DFT results

[GGA-PBEsol] orthorhombic PtSi, (001)-oriented surface, 11.8 Å film: average nearest-neighbor distance = 2.404 Å, film thickness (nucleus to nucleus) = 10.81 Å, shortest nearest-neighbor distance = 2.367 Å
[GGA-PBE] Hg2PBr [R3m], (11-20)-oriented surface, 8.7 Å film: average nearest-neighbor distance = 2.488 Å, film thickness (nucleus to nucleus) = 7.306 Å, shortest nearest-neighbor distance = 2.398 Å
[GGA-PBEsol] Al2SbP [R3m], (11-20) surface, 4.1 Å film: average nearest-neighbor distance = 2.386 Å, film thickness (nucleus to nucleus) = 2.974 Å, shortest nearest-neighbor distance = 2.303 Å
[GGA-PBE] GeSb2Se4 [R-3m], (10-11)-oriented surface, 10.6 Å film: average nearest-neighbor distance = 2.664 Å, film thickness (nucleus to nucleus) = 10.56 Å, shortest nearest-neighbor distance = 2.472 Å
[r2SCAN meta-GGA] V2MoRu [Fm-3m], (110)-oriented surface, 4.2 Å film: average nearest-neighbor distance = 2.437 Å, film thickness (nucleus to nucleus) = 2.058 Å, shortest nearest-neighbor distance = 2.431 Å
[GGA-PBE] RuAl2 [I4/mmm], (110)-oriented surface, 13.4 Å film: average nearest-neighbor distance = 2.574 Å, film thickness (nucleus to nucleus) = 11.24 Å, shortest nearest-neighbor distance = 2.525 Å
[GGA-PBEsol] Li2VO2F, (100) film, about 9 Å thick (on the ordered crystal's own axes), with Mn for the outermost V: average nearest-neighbor distance = 1.912 Å, out-of-plane distance between the outermost atoms = 7.333 Å, minimum distance d_min from a substitution site to any atom in the rest of the slab = 1.737 Å
[r2SCAN meta-GGA] rocksalt ThN [Fm-3m], (001)-oriented surface, 10.2 Å film: average nearest-neighbor distance = 2.399 Å, film thickness (nucleus to nucleus) = 7.619 Å, shortest nearest-neighbor distance = 2.303 Å
[GGA-PBEsol] Si, (001)-oriented film, about 10 Å thick, with Ge for the outermost Si: average nearest-neighbor distance = 2.454 Å, out-of-plane distance between the outermost atoms = 9.114 Å, minimum distance d_min from a substitution site to any atom in the rest of the slab = 2.478 Å
[GGA-PBEsol] HfMoSi [Pnma], (010) surface, 5.2 Å film: average nearest-neighbor distance = 2.565 Å, film thickness (nucleus to nucleus) = 3.777 Å, shortest nearest-neighbor distance = 2.478 Å
[PBE+D3(BJ)] 2H-TaS2, two-dimensional crystal, 2 layers: average nearest-neighbor distance = 2.468 Å, out-of-plane distance between the outermost atoms = 9.032 Å, mean layer spacing = 5.891 Å
[GGA-PBEsol] Si2P2S [Cmc21], (010) surface, 12.5 Å film: average nearest-neighbor distance = 2.177 Å, film thickness (nucleus to nucleus) = 10.71 Å, shortest nearest-neighbor distance = 2.108 Å
[GGA-PBEsol] MgSiO3, (100)-oriented film, about 12 Å thick (on the ordered crystal's own axes), with S for the outermost O: average nearest-neighbor distance = 1.752 Å, out-of-plane distance between the outermost atoms = 13.24 Å, minimum distance d_min from a substitution site to any atom in the rest of the slab = 2.078 Å
[GGA-PBEsol] CaGa [Cmcm], (100)-oriented surface, 3.9 Å film: average nearest-neighbor distance = 2.744 Å, film thickness (nucleus to nucleus) = 2.514 Å, shortest nearest-neighbor distance = 2.522 Å
[GGA-PBEsol] TiSi [Cmmm], (010)-oriented surface, 12.4 Å film: average nearest-neighbor distance = 2.620 Å, film thickness (nucleus to nucleus) = 10.47 Å, shortest nearest-neighbor distance = 2.619 Å
[GGA-PBEsol] Al3P2As [Imm2], (010)-oriented surface, 5.9 Å film: average nearest-neighbor distance = 2.360 Å, film thickness (nucleus to nucleus) = 4.288 Å, shortest nearest-neighbor distance = 2.331 Å
[GGA-PBE] rocksalt TiC, (110)-oriented surface, 9.2 Å film: average nearest-neighbor distance = 2.084 Å, film thickness (nucleus to nucleus) = 7.597 Å, shortest nearest-neighbor distance = 2.025 Å
[GGA-PBEsol] Cu, (111)-oriented film, about 8 Å thick, with Pd for the outermost Cu: average nearest-neighbor distance = 2.521 Å, out-of-plane distance between the outermost atoms = 6.431 Å, minimum distance d_min from a substitution site to any atom in the rest of the slab = 2.627 Å
[GGA-PBEsol] TaNb2CN2 [Imm2], (010)-oriented surface, 4.4 Å film: average nearest-neighbor distance = 2.124 Å, film thickness (nucleus to nucleus) = 2.587 Å, shortest nearest-neighbor distance = 2.004 Å
[r2SCAN meta-GGA] alpha-LiBO2, (010)-oriented surface, 6.6 Å film: average nearest-neighbor distance = 1.479 Å, film thickness (nucleus to nucleus) = 4.594 Å, shortest nearest-neighbor distance = 1.315 Å
[GGA-PBEsol] AuInSn2, (110)-oriented film, about 7 Å thick (on the ordered crystal's own axes), with Cu for the outermost In: average nearest-neighbor distance = 2.771 Å, out-of-plane distance between the outermost atoms = 4.829 Å, minimum distance d_min from a substitution site to any atom in the rest of the slab = 2.655 Å
[GGA-PBE] ZrTiW2N2 [Amm2] (remark: doubtful: the cell's symmetry or starting geometry may have kept it from a lower structure): average nearest-neighbor distance = 2.065 Å, shortest nearest-neighbor distance = 2.026 Å
[GGA-PBE] Hf2TiN3 [I4/mmm], (001) surface, 20.2 Å film: average nearest-neighbor distance = 2.179 Å, film thickness (nucleus to nucleus) = 18.05 Å, shortest nearest-neighbor distance = 2.074 Å
[GGA-PBEsol] TiPtSi2 [Pmn2_1], (010)-oriented surface, 11.2 Å film: average nearest-neighbor distance = 2.497 Å, film thickness (nucleus to nucleus) = 9.752 Å, shortest nearest-neighbor distance = 2.407 Å
[GGA-PBEsol] Mo4TeSeS6, two-dimensional crystal: average nearest-neighbor distance = 2.425 Å, out-of-plane distance between the outermost atoms = 3.667 Å, a-axis length = 6.377 Å, b lattice parameter = 11.05 Å, mean separation ⟨d⟩ between selenium and its 3 closest neighbors = 2.522 Å, mean separation ⟨d⟩ between tellurium and its 3 closest neighbors = 2.697 Å
[GGA-PBE] Ti3Te4 [C2/m], (001)-oriented surface, 6.2 Å film: average nearest-neighbor distance = 2.643 Å, film thickness (nucleus to nucleus) = 5.278 Å, shortest nearest-neighbor distance = 2.573 Å
[rev-vdW-DF2] TlF-I, two-dimensional crystal, 4 layers: average nearest-neighbor distance = 2.471 Å
[GGA-PBE] L12 ScPt3 [Pm-3m], (111)-oriented surface, 6.9 Å film: average nearest-neighbor distance = 2.798 Å, film thickness (nucleus to nucleus) = 4.664 Å, shortest nearest-neighbor distance = 2.776 Å
[r2SCAN meta-GGA] TiMoN [I4_1md], (110)-oriented surface, 5.9 Å film: average nearest-neighbor distance = 1.976 Å, film thickness (nucleus to nucleus) = 4.524 Å, shortest nearest-neighbor distance = 1.866 Å
[GGA-PBE] HfZr2S6, sheet: average nearest-neighbor distance = 2.559 Å, out-of-plane distance between the outermost atoms = 2.899 Å, a-axis length = 6.362 Å, mean separation ⟨d⟩ between zirconium and its 6 closest neighbors = 2.576 Å
[GGA-PBEsol] TlGaPAs [R3m], (11-20) surface, 6.2 Å film: average nearest-neighbor distance = 2.421 Å, film thickness (nucleus to nucleus) = 4.708 Å, shortest nearest-neighbor distance = 2.311 Å
[PBE+D3(BJ)] InGaS2 [R3m], two-dimensional crystal, 3 layers: average nearest-neighbor distance = 2.443 Å, out-of-plane distance between the outermost atoms = 20.68 Å, mean layer spacing = 7.874 Å